## OH-terminated anatase TiO2(001) (4.7 terminal OH nm⁻²), Zr atom (in C6H18N3Zr; bonded to 3 N, and to 3 O of the surface) of the adsorbed product of the step O-H* + Zr(NMe2)4 → O-Zr(NMe2)3* + HNMe2, 0.78 nm⁻² coverage
r2SCAN+rVV10 results
remark: the real surface's full reconstruction is left out; the product may have lower forms
length of the shortest zirconium–nitrogen bond: 2.07 Å
longest Zr–N bond length: 2.36 Å
length of the shortest bond from zirconium to surface oxygen: 1.98 Å
longest Zr–O bond length to the surface: 2.29 Å
vertical distance above the highest heavy atom of the adsorbate-free surface: 0.4 Å

## hydroxylated wurtzite ZnO(10-10), with 3.0 terminal OH, 3.0 bridging OH and 3.0 H2O per nm², Zr atom (in C6H18N3Zr; bonded to 3 N, and to 2 O of the surface) of the adsorbed product of the step O-H* + Zr(NMe2)4 → O-Zr(NMe2)3* + HNMe2, coverage 0.75 per nm²
r2SCAN+rVV10 results
remark: the product may have lower forms
length of the shortest zirconium–nitrogen bond: 2.06 Å
longest Zr–N bond length: 2.09 Å
length of the shortest bond from zirconium to surface oxygen: 2.13 Å
longest Zr–O bond length to the surface: 2.23 Å
vertical distance above the highest heavy atom of the adsorbate-free surface: 1.7 Å